amorphous In-Ga-Zn oxide (In:Ga:Zn = 1:4:1), O atom (neighbours Ga at 1.82 Å (which has 4 O), Ga at 1.85 Å (4 O)), defect-free, quenched sample 6 by r2SCAN ΔSCF (remark: not checked against measurements; a learned potential made the glass) → XPS chemical shift ΔEb of the O 1s level relative to its mean in the defect-free film -0.17 eV
amorphous 1:3:2 indium-gallium-zinc oxide, O atom (neighbours Ga at 1.82 Å (which has 4 O), Ga at 1.88 Å (4 O), Zn at 1.96 Å (3 O); 2.97 Å from the defect) at an O vacancy (charge 0; the missing O was bonded to 1 In and 2 Zn; nearest metals Zn at 1.8 Å, In at 1.8 Å, Zn at 1.8 Å, In at 3.4 Å and In at 3.4 Å) by r2SCAN ΔSCF (remark: not checked against measurements; a learned potential made the glass) → XPS chemical shift ΔEb of the O 1s level relative to its mean in the defect-free film 0.22 eV
monoclinic HfO2 (P21/c), Si on Hf's site next to Ta on Hf's site, charge +1, atom: O with 1 Si at 1.70 Å and 3 Hf at 2.37 to 2.79 Å, 1.7 Å from the defect by PBEsol ΔSCF on r2SCAN geometries (remark: such values missed their lab check) → O 1s core-level shift relative to the same site in the perfect crystal 0.50 eV, O 1s XPS chemical shift vs. the mean of all oxygen sites in the defect-free crystal 0.74 eV
HfO2 on InGaZnO4 (both amorphous), O atom (bonded to 1 H at 0.98 Å, 1 Ga at 1.96 Å, 1 Zn at 1.97 Å and 1 In at 2.26 Å; bonded to the added H; 4.9 Å into the amorphous InGaZnO4 from the interface) at an O vacancy with added 2 H (charge +4; 5.5 Å into the amorphous InGaZnO4 from the interface) in a stack by PBEsol ΔSCF on HSE06 geometries (remark: atoms' shifts narrowly missed their lab check; one small model of the interface; includes a wider rearrangement of the stack; atoms move off their sites; the passivant doesn't stay bonded at the defect) → O 1s core-level shift with respect to the mean binding energy in the interior of a-InGaZnO4 without the defect 1.73 eV, ΔE_init(O 1s) relative to the mean binding energy inside defect-free a-InGaZnO4 1.05 eV, final-state shift ΔEFS(O 1s) vs. the mean line inside a-InGaZnO4 without the defect 0.68 eV